Simulation summary

| Formula | Space group | Case | expt. | Functional | Remark | Result |
|---|---|---|---|---|---|---|
| Hg₄SSe₃ | Cm, No. 8 | - | - | WC | doubtful: it includes the strain energy of another functional's geometry | formation energy from the elements -0.21 eV atom⁻¹ |
| Ti₃TeSe₅ | P31m, No. 157 | - | - | RPA@r²SCAN | - | formation energy from the elements -1.13 eV atom⁻¹ |
| VMo₂ | Cmcm, No. 63 | - | - | SevenNet-0 (machine-learned potential) | doubtful: it relaxed to a cell whose proportions differ from the given one's by over 8% | lowest q = 0 optical phonon frequency ν_opt (minus sign if imaginary) 94.26 cm^-1 |
| Mg₂ZnO₃ | I4/mmm, No. 139 | ε_[110] = -1.2%, uniaxial | - | AM05 | - | strain-induced change in total energy 1.052 meV atom⁻¹; tension-positive uniaxial stress -3.037 GPa |
| Ta2TiN3 | P-62c | - | - | r2SCAN | - | N(E) within ~0.4 eV of EF 0.246 states/eV per atom |
| LaY2O4I | P4/mmm | - | - | MACE-MPA-0 (machine-learned potential) | - | V/N 19.4 Å3/atom |
| In₂Ga₅AlP₈ | P3m1, No. 156 | - | - | MS0 | - | CBM effective mass 0.20 m₀ |
| Co₄Ni | Immm, No. 71 | (100) plane strained biaxially by +2.4% | - | PBEsol | - | N(E) within ~0.2 eV of EF 1.119 states/eV per atom; electron spin polarization in an energy window around EF -72.90 %; highest spin magnetic moment among all atomic sites 1.728 Bohr magnetons; strain-induced change in total energy 16.59 meV atom⁻¹; half-trace of the in-plane stress tensor (compression negative) 10.22 GPa |
| InP₂O₄Br | P4/mmm, No. 123 | - | - | PBEsol | - | lowest q = 0 optical phonon frequency ν_opt (minus sign if imaginary) -412.5 cm^-1 |
| SrSnH₆ | Fm3̄m, No. 225 | - | - | r2SCAN | - | formation energy from the elements 0.05 eV atom⁻¹ |
| SrCaCuAl | Cm, No. 8 | - | - | r2SCAN | - | N(E) within ~0.4 eV of EF 0.799 states/eV per atom |
| NiB | C2/m | - | - | LDA | - | N(E) within ~0.4 eV of EF 0.318 states/eV per atom |
| TiNbMoCu | F-43m | - | - | TM | - | N(E) within ~0.2 eV of EF 1.000 states/eV per atom; Fermi velocity averaged over the Fermi surface 3.345 10⁵ m/s |
| TiAg₂Ga | P6₃/mmc, No. 194 | - | - | PBEsol | - | formation energy from the elements 0.01 eV atom⁻¹ |
| 2H-WSe₂ | - | ε_[0001] = -1%, uniaxial | unstrained WSe2 (P63/mmc): a = 3.28 Å; unstrained WSe2 (hexagonal, P63/mmc): density = 9.2 g/cm³ (298 K) | r²SCAN+D3(BJ) | - | cell parameter a 3.301 Å; c-axis lattice parameter 12.94 Å; mass density 9.293 g/cc; average nearest-neighbor distance 2.530 Å; shortest W nearest-neighbour distance 2.530 Å; distance from tungsten to the furthest atom in its first coordination sphere 2.530 Å |
| Al₄Se₃S₃ | Cm, No. 8 | ε_[001] = +1%, uniaxial | - | PET-OMAD-S+D3(BJ) (machine-learned potential) | - | lowest q = 0 optical phonon frequency ν_opt (minus sign if imaginary) 40.66 cm^-1 |
| MgZnO2 | R3m | at 5 GPa | - | r2SCAN | - | cell parameter a 3.194 Å; c-axis lattice parameter 15.54 Å; mass density 4.417 g/cc; average nearest-neighbor distance 1.945 Å; shortest O nearest-neighbour distance 1.940 Å; distance from oxygen to the furthest atom in its first coordination sphere 1.964 Å |
| MoPdNi2Ge2 | P4mm | - | - | rMS-RPBEl | - | N(E) within ~0.2 eV of EF 0.825 states/eV per atom |
| Zr₃Mg | Pmmm, No. 47 | - | - | HISS | - | computed VBM–CBM gap 0.00 eV |
| rhombohedral LiNbO₃ | R3c, No. 161 | (112̄0) plane strained biaxially by +1% | unstrained LiNbO3 (R3c): optical gap = 3.72 eV (single crystal, nominally pure, congruent composition (Li-deficient), optical transmission edge) | GW (G₀W₀@HSE06) | - | computed VBM–CBM gap 5.65 eV |
| VMo₃ | Immm, No. 71 | - | - | r2SCAN | - | V/N 15.0 Å3/atom |
| TiTa₂Mn | P4/mmm, No. 123 | - | - | LDA | - | V/N 14.9 Å3/atom |
| GdFClI | R3m | - | - | r²SCAN+D3(BJ) | doubtful | hole effective mass (harmonic mean over directions) 0.714 m₀ |
| HgSiTe | Pmmn, No. 59 | with the lattice vectors of HgSiSe | - | HSE06 | doubtful: it relaxed to a cell whose proportions differ from the given one's by over 8% | N(E) within ~0.2 eV of EF 0.181 states/eV per atom |
| KNa₂N₉ | C2/m, No. 12 | - | - | HSE06 | - | hole effective mass (harmonic mean over directions) 2.196 m₀ |
| ZnAl₂ZrN₄ | Pm, No. 6 | - | - | QSGW | - | computed direct band gap 4.504 eV |
| Na2MnSnBr6 | R3 | - | - | r2SCAN | - | highest spin magnetic moment among all atomic sites 4.601 Bohr magnetons |
| Sn₅PbS₂Se₂Te₂ | Amm2, No. 38 | - | - | PBEsol | - | V/N 27.5 Å3/atom |
| Hg₄SSeTe₂ | R3m, No. 160 | - | - | PET-OMat-S (machine-learned potential) | - | lowest q = 0 optical phonon frequency ν_opt (minus sign if imaginary) 17.36 cm^-1 |
| Sc₃Mn₂Zn | P4/mmm, No. 123 | - | - | HSE06 | doubtful; without LO-TO splitting | highest optical phonon frequency at Γ 215 cm^-1 |
| In₄Pb | C2/m, No. 12 | - | - | LDA | - | N(E) within ~0.4 eV of EF 0.437 states/eV per atom |
| Be₄GeSn | R3̄m, No. 166 | - | - | PBEsol | - | C33 130.8 GPa; C44 10.68 GPa; ν_VRH 0.403; polycrystalline longitudinal sound velocity 4.989 km/s; transverse acoustic velocity vT in polycrystalline form 2.014 km/s; Debye temperature from elastic constants 280.1 K |